1. F2O6P2Zr, hydrogen-on-fluorine substitution (HF) in a sheet, 1 out of 6: DFT-HSE06 cell length a 5.446 Å, height difference Δz between the highest and lowest atoms 6.270 Å, avg. dopant–NN distance 1.394 Å, ΔA_atom/A_atom -0.008 %
2. C4NTi4W [#166], sulfur-on-nitrogen substitution (SN), 1 out of 4: DFT-PBEsol substitutional energy 2.24 eV
3. cinnabar (HgS), rhenium-on-mercury substitution (ReHg), 1 out of 12: DSH (remark: doubtful: the run may have ended in a false, metastable or unconverged electronic or spin state) calculated largest gap near EF 0.246 eV, calculated energy gap between occupied and unoccupied states 0.000 eV; vs lab value: undoped HgS (cinnabar (alpha), P3121): band gap = 2.1 eV (direct)
4. Ca2Mn2NP2(010) [#12], 9.2 Å thick film: DFT-PBEsol magnetic moment 0.17 μB/atom
5. ClCs2I5Nb [#107], fluorine-on-chlorine substitution (FCl), 1 out of 4: DFT-HSE06 average DOS within approximately ±0.4 eV of the Fermi level 0.325 states/eV per atom
6. CaGeN [#129], neutral calcium vacancy (VCa), pure-element reservoirs, 24-atom supercell: DFT-r2SCAN energy of formation 4.01 eV
7. Ge2Pt(110) [#58], 4.2 Å thick film: DFT-PBEsol surface energy 1.04 J m-2
8. Al3CuTi4(11-20) [#160], 4.3 Å thick film: HSE03 calculated E_gap 0.00 eV
9. Ga2PdPtZr2 [#187], neutral platinum antisite on the zirconium site (PtZr), calculated in a cell of 36 atoms: r²SCAN+SOC average DOS within approximately ±0.4 eV of the Fermi level 0.554 states/eV per atom
10. HfTiS4 [P21], (100) surface, 5.8 Å film: DFT-HSE06 calculated E_gap 0.72 eV
11. ScZn6Zr2(10-10) [#191], 19.2 Å thick film: DFT-r2SCAN E_vac − EF 4.42 eV
12. Zr8Au [I4/mmm], (100) surface, 14.3 Å film: r²SCAN+SOC calculated E_gap 0.00 eV
13. pyrite-type N2Pd, lithium-on-palladium substitution (LiPd), 1 out of 16: r²SCAN+D3(BJ) (remark: doubtful) substitutional energy -1.78 eV
14. AsCdK(100) [#129], 11.3 Å thick film: DFT-PBEsol CBM depth below vacuum 3.20 eV
15. AgCo4Nb2Ti [#12]: DFT-r2SCAN calculated E_gap 0.00 eV
16. Hf5NbRu4(110) [#123], 9.1 Å thick film: optB88-vdW E_vac − EF 4.53 eV
17. HfNbCS [P-6m2], (11-20) surface, 6.6 Å film: DFT-PBEsol nearest-neighbor distance averaged over all atoms 2.253 Å, film thickness measured between the outermost atomic centers 5.615 Å, closest atom–atom distance 2.120 Å
18. Sr2Cu4GeP3 [P-4m2], neutral Sr vacancy, 40-atom cell, from the pure elements: DFT-r2SCAN energy of formation 3.81 eV
19. HgNa2Se2 [#139], lead-on-sodium substitution (PbNa), 1 out of 10: DFT-r2SCAN (remark: doubtful: two programs disagree under PBEsol) lattice parameter c 16.32 Å
20. Zn2Sn2P2BiSb [P1]: DFT-PBEsol Voigt–Reuss–Hill shear modulus 28.35 GPa, Young's modulus (Voigt–Reuss–Hill average) 72.58 GPa, maximum zone-centre vibrational frequency of the computational cell 333.3 cm-1, E_mix (ref. ZnSnPSb and ZnSnPBi, both Cc) 1.341 meV atom⁻¹, polycrystalline Poisson's ratio ν (Hill average) 0.280, polycrystalline longitudinal elastic wave velocity vl 3.972 km s⁻¹
21. W2Mo2Ir3Pt [Pmm2], neutral Pt-on-Mo antisite, 32-atom cell: DFT-HSE06 average DOS within approximately ±0.4 eV of the Fermi level 0.419 states/eV per atom
22. Al6CoIrNi4 [#42], zinc-on-aluminum substitution (ZnAl) (next to 6 Al, 2 Co, 2 Ir and 4 Ni), 1 out of 12: r²SCAN+SOC average DOS within approximately ±0.4 eV of the Fermi level 0.461 states/eV per atom
23. AlCl3 [R-3], neutral Li interstitial, 32-atom cell: rVV10 (remark: doubtful: the moment doesn't fit the electron count, so bands are partly filled on this k-mesh) net spin magnetization integrated over the cell 0.826 Bohr magnetons, maximum spin magnetic moment on a single atom 0.046 Bohr magnetons
24. AgCu3 [#129]: DFT-PBEsol cell volume per atom 12.7 Å³ per atom
25. CCa2Fe2NP2 [#74]: DFT-r2SCAN magnetic moment 0.36 μB/atom
26. AlNbTiW(110) [#99], 9.2 Å thick film: DFT-r2SCAN surface energy 2.39 J m-2
27. InZr2(001) [#12], 20.7 Å thick film: DFT-PBEsol E_vac − EF 3.81 eV
28. AgAl3Ti2 [#65]: PET-OMat-S (machine-learned potential) cell volume per atom 16.3 Å³ per atom
29. GaRu4Zr3 [#166], neutral zirconium vacancy (VZr) (14-fold site), calculated in a cell of 32 atoms: DFT-HSE06 average DOS within approximately ±0.4 eV of the Fermi level 0.381 states/eV per atom
30. BaCu2O3 [P2/m]: HSE03 calculated E_gap 0.00 eV
31. AuGa, film with its surfaces parallel to the (10-10) planes, approximately 10 Å thick: DFT-HSE06 calculated E_gap 0.00 eV
32. CrMoV2 [#123], neutral vanadium vacancy (Vac_{V}), calculated in a cell of 32 atoms: DFT-HSE06 average DOS within approximately ±0.4 eV of the Fermi level 0.652 states/eV per atom